At the rigid-ion Morse (force field) level, Mn2ZrTiO6 (R3) (remark: not the ground state) shows an elastic modulus C44 of 51.15 GPa, a Poisson's ratio from the Hill-averaged bulk and shear moduli of 0.294, a vL (polycrystal) of 6.889 km s⁻¹, a transverse sound velocity vt of the polycrystalline aggregate of 3.720 km s⁻¹ and an elastic Debye temperature θD of 541.1 K.

At the GFN1-xTB (tight binding) level, boron nitride (BN) (P-6m2, No. 187) (+1.6% biaxial strain in (0001), no Poisson relaxation) shows a strain energy per atom of 15.18 meV/atom and a mean in-plane stress σ∥ (positive = tensile) of 15.77 GPa.

According to PBEsol+D3(BJ), InAl3O6 (R3) (-1% biaxial strain in the (0001) plane) has a calculated electronic band gap of 3.7 eV.

At the PET-OMat-S (machine-learned potential) level, InAlPSb (R3m, No. 160) (biaxially strained by +2.4% in the (0001) plane) shows an average volume per atom of 29 A^3/atom.

At the DFT-r2SCAN level, LaMnZn2 (P4/mmm) (-0.75% biaxial strain in the (001) plane) shows a magnetic moment per atom of 0.9 μB per atom.

According to rev-vdW-DF2, PbO (Pmn21) has a unit-cell parameter a of 3.528 angstrom, a b of 6.056 angstrom, a density ρ of 9.718 g/cm^3, a ⟨dNN⟩ of 2.250 angstrom and a shortest O–neighbor distance in the first coordination shell of 2.250 angstrom. In the lab, PbO (phase not stated) shows a density of 9.5 g/cm³ (given as relative density).

At the PET-MAD-S 1.6 (machine-learned potential) level, Al6Sb5As (Pm, No. 6) (-1.5% axial strain in the [100] direction) shows a strain energy per atom of 1.384 meV/atom and a uniaxial tensile stress (negative in compression) of -1.076 GPa.

According to DFT-PBE, ZrTaTe4 (P-3m1, No. 164) (+1.5% axial strain in the [11-20] direction) has a density of states N(E) averaged over approximately EF ± 0.2 eV of 0.558 states/eV per atom.

According to PBE+D3(BJ), selenium (Se) (P3121, No. 152) (biaxially strained by -2.25% in the (0001) plane) has a strain energy per atom of 2.585 meV/atom and a mean in-plane stress σ∥ (positive = tensile) of -0.797 GPa.

According to DFT-PBEsol, NbVO5 (Cm, No. 8) (biaxially strained by -1.6% in the (001) plane) (remark: doubtful) has a mh* (harmonic average over directions) of 2.403 m_e.

According to DFT (LDA), ScB5N6 (R32, No. 155) has a conduction-band effective mass of 0.67 m_e.

According to DFT-PBE, Mn3B (Cmcm) (remark: doubtful) has an elastic Debye temperature θD of 702.1 K.

At the DFT-PBEsol level, Nb3WO8 (Cmmm, No. 65) (biaxially strained by +1% in the (010) plane) shows a density of states N(E) averaged over approximately EF ± 0.4 eV of 0.461 states/eV per atom, a strain energy per atom of 4.054 meV/atom and a mean in-plane stress σ∥ (positive = tensile) of 6.150 GPa.

According to DFT-r2SCAN, NbW2Mo3C6 (P3m1, No. 156) (+3% axial strain in the [11-20] direction) has a density of states N(E) averaged over approximately EF ± 0.4 eV of 0.271 states/eV per atom, a strain energy per atom of 13.59 meV/atom and a uniaxial tensile stress (negative in compression) of 13.83 GPa.

According to DFT-PBE, ZrCu2Hg (Fm-3m, No. 225) has a density of states N(E) averaged over approximately EF ± 0.2 eV of 0.347 states/eV per atom, an average Fermi velocity of 5.523 10⁵ m/s, a G_Hill of 48.15 GPa, a VRH-averaged elastic modulus E of 127.7 GPa, an elastic modulus C11 of 156.5 GPa and an elastic modulus C12 of 105.8 GPa.

At the GFN1-xTB (tight binding) level, GeSi4C5 (I-4m2, No. 119) (at the lattice parameters of SnSi4C5) shows a conduction-band effective mass of 0.43 m_e.